Calculated properties

rev-vdW-DF2 gives Ru(acac)3* → Ru(CH₃C(O)CHC(CH₂)O)(acac)2* + H* on CH₃-modified Ru(0001) (CH₃ coverage 5.0 nm⁻²) (1.59 nm² cell, acac: acetylacetonate) (remark: this method missed its lab check on clean surfaces' barriers; any barrier to entering the layer is left out) a saddle-point energy with respect to the gaseous reactant of -0.95 eV.
optB88-vdW//rev-vdW-DF2 predicts that the reaction Rh(CH2CHCHCH2)(Cp)* → Rh(Cp)* + CH2CHCHCH2* on Rh(111) precovered with 7.6 CO per nm² (1.57 nm² cell) (remark: the same calculation in rev-vdW-DF2 missed its lab check on clean surfaces' barriers; a lower path may have been missed; DFT didn't follow the whole path) has a saddle-point energy with respect to the gaseous reactant of -1.50 eV.
r2SCAN+rVV10//rev-vdW-DF2 gives HCOOH* → CHOH* + O* on Mo(110) precovered with 4.5 N(CH₃)₂/nm² (1.12 nm² cell) (remark: the same calculation in rev-vdW-DF2 missed its lab check on clean surfaces' barriers; the layer rearranges into a higher form than its reference, and a lower one may exist; any barrier to entering the layer is left out) a saddle-point energy with respect to the gaseous reactant of -0.87 eV.
r2SCAN+rVV10//rev-vdW-DF2 gives the reaction Ir(Me-amd)(CO)2* → Ir(CH3NC(CH3)NCH2)(CO)2* + H* on Ir(111) precovered with 23.0 B per nm² (1.61 nm² cell, Me-amd: N,N'-dimethylacetamidinate) (remark: the same calculation in rev-vdW-DF2 missed its lab check on clean surfaces' barriers; the surface itself rearranges; the layer rearranges into a lower form than its reference; the search may have missed a lower arrangement of the layer) a saddle-point energy with respect to the gaseous reactant of -1.99 eV.